Computed values

PW91 gives ordered FeS0.25Te0.75 in Pmm2 an electronic density of states near the Fermi level (within about 0.2 eV) of 0.713 states/eV per atom, a spin polarization around the Fermi energy of -11.36 % and a largest local magnetic moment (spin contribution) of 1.915 Bohr magnetons.
PBE predicts that PbSiGe in Cm has an average volume per atom of 28.1 Å3/atom.